DFT results

Ti3SiN2 (space group P63/mmc, no. 194), Sn_{Si}, on 1 of 8 sublattice sites by r2SCAN meta-GGA => lattice constant a 2.979 Å, lattice constant c 17.90 Å, mean distance from the doped site to its 12 nearest neighbours 2.867 Å, change in volume per atom 1.408 %
CsRbZn2P2 (space group P-3m1, no. 164) by r2SCAN meta-GGA => lattice constant a 4.089 Å, lattice constant c 11.27 Å
rhombohedral CdSnO3, Y_{Sn}, on 1 of 8 sublattice sites by DFT (PBEsol) => lattice constant a 5.521 Å, lattice constant c 14.88 Å, mean distance from the doped site to its 6 nearest neighbours 2.249 Å, change in volume per atom 0.923 %
Hf3ZrS5Te3 (space group Pm), Bi substituting for Te (next to 2 Hf and 1 Zr), 1 in 6 by r2SCAN+D3(BJ) => lattice constant a 6.411 Å, lattice constant b 3.757 Å, lattice constant c 12.79 Å, mean distance from the doped site to its 3 nearest neighbours 3.081 Å, change in volume per atom -0.127 %